RPBE predicts that a Si dangling bond (backed by two Si and one Ge, a centre of the Pb family) near the interface of SiO<sub>2</sub> on Si<sub>0.5</sub>Ge<sub>0.5</sub>(001) with the in-plane lattice parameter of the Si<sub>0.5</sub>Ge<sub>0.5</sub> fixed to that of Si (0.9 Å into the Si0.5Ge0.5 from interface 1, total charge 0, reaction: Si• + HCl → Si-Cl + H) (remark: one path at one site in one model; the released atom ends up bonded, not free; not checked against measurements) has an energy of the initial state with respect to the neutral dangling bond plus free HCl of 1.09 eV. HISS gives a Si dangling bond (backed by one Ge, one O and one Si) near the interface of HfO2/SiO2 on Si0.5Ge0.5(001) strained to Si (0.7 Å into the Si0.5Ge0.5 from interface 1, the upper (001) face of Si0.5Ge0.5 against SiO2, total charge 0, reaction: Si• + HCl → Si-Cl + H) (remark: one path at one site in one model; the released atom ends up bonded, not free; not checked against measurements) an energy of the initial state with respect to the neutral dangling bond plus free HCl of 0.73 eV.